Simulation summary

Q: What does DFT (r2SCAN) give for rhombohedral Li7TaO6 (lithium tantalum oxide) in R3, rhombohedral?
A: The band edge's slope at 300 K (conduction edge at a fixed lattice) is -0.31 meV/K, the band edge's zero point shift (conduction edge at a fixed lattice) is -497 meV and the band edge's shift at 300 K (conduction edge at a fixed lattice) is -541 meV.

Task: estimate the DFT (r2SCAN) result for trigonal BaSb2O6 in P-31m, trigonal.
Answer: band edge's slope at 300 K (conduction edge at a fixed lattice) -0.40 meV/K, band edge's zero point shift (conduction edge at a fixed lattice) -187 meV and band edge's shift at 300 K (conduction edge at a fixed lattice) -257 meV

Task: estimate the DFT (r2SCAN) result for trigonal Ba3MgNb2O9 (barium magnesium niobium oxide) in P-3m1, trigonal.
Answer: band edge's slope at 300 K (conduction edge at a fixed lattice) -0.11 meV/K, band edge's zero point shift (conduction edge at a fixed lattice) -194 meV and band edge's shift at 300 K (conduction edge at a fixed lattice) -202 meV

Task: estimate the DFT (r2SCAN) result for AlSb (aluminum antimonide).
Answer: band edge's slope at 300 K (conduction edge at a fixed lattice) -0.17 meV/K, band edge's zero point shift (conduction edge at a fixed lattice) -27 meV and band edge's shift at 300 K (conduction edge at a fixed lattice) -64 meV

Task: estimate the DFT (r2SCAN) result for MgCdO2 in R-3m.
Answer: band edge's slope at 300 K (valence edge at a fixed lattice) 0.26 meV/K, band edge's zero point shift (valence edge at a fixed lattice) 241 meV and band edge's shift at 300 K (valence edge at a fixed lattice) 275 meV

Q: What does DFT (r2SCAN) give for ScAl7N8 in Cm?
A: The band edge's slope at 300 K (conduction edge at a fixed lattice) is -0.30 meV/K, the band edge's zero point shift (conduction edge at a fixed lattice) is -184 meV and the band edge's shift at 300 K (conduction edge at a fixed lattice) is -227 meV.

Q: What does DFT (r2SCAN) give for orthorhombic BaCuScTe3 (barium copper scandium telluride) in Cmcm, orthorhombic?
A: The band edge's slope at 300 K (valence edge at a fixed lattice) is -0.02 meV/K, the band edge's zero point shift (valence edge at a fixed lattice) is 13 meV and the band edge's shift at 300 K (valence edge at a fixed lattice) is 6 meV.

Q: What does DFT (r2SCAN) give for rhombohedral Mg2SeS in R-3m, rhombohedral?
A: The band edge's slope at 300 K (conduction edge at a fixed lattice) is -0.05 meV/K, the band edge's zero point shift (conduction edge at a fixed lattice) is -51 meV and the band edge's shift at 300 K (conduction edge at a fixed lattice) is -53 meV.

Task: estimate the DFT (r2SCAN) result for cubic Zn4TeSe3 in P-43m, cubic.
Answer: band edge's slope at 300 K (valence edge at a fixed lattice) 0.16 meV/K, band edge's zero point shift (valence edge at a fixed lattice) 30 meV and band edge's shift at 300 K (valence edge at a fixed lattice) 64 meV

Q: What does DFT (r2SCAN) give for MgZnSe2 in P-4m2?
A: The band edge's slope at 300 K (valence edge at a fixed lattice) is 0.32 meV/K, the band edge's zero point shift (valence edge at a fixed lattice) is 62 meV and the band edge's shift at 300 K (valence edge at a fixed lattice) is 130 meV.

Task: estimate the DFT (r2SCAN) result for spinel Ga2ZnO4 in Fd-3m, cubic.
Answer: band edge's slope at 300 K (conduction edge at a fixed lattice) -0.21 meV/K, band edge's zero point shift (conduction edge at a fixed lattice) -134 meV and band edge's shift at 300 K (conduction edge at a fixed lattice) -163 meV

Q: What does DFT (r2SCAN) give for Lu4Zr3O12 in P1?
A: The band edge's slope at 300 K (valence edge at a fixed lattice) is 0.38 meV/K, the band edge's zero point shift (valence edge at a fixed lattice) is 424 meV and the band edge's shift at 300 K (valence edge at a fixed lattice) is 487 meV.